titanium nitride [I4/mmm, tetragonal], substitutional Cl impurity at the N site, (001)-oriented, in-plane biaxial strain of -1%, 1 of 16 sites doped
functional: SevenNet-l3i5 (machine-learned potential)
substitutional energy: 4.28 eV